Within r2SCAN, TiSiAs (P4/nmm) is found to have a bulk modulus B0 of 135 GPa.

Within r2SCAN, W5Mo4Re3C12 (Amm2) is found to have a bulk modulus B0 of 401 GPa.

Nb₃Ta₁₀HfC₇ (P3) was studied in r2SCAN, where its bulk modulus B0 equals 256 GPa.

Within r2SCAN, NiSrH₃ (P6₃/mmc) is found to have a bulk modulus B0 of 77 GPa.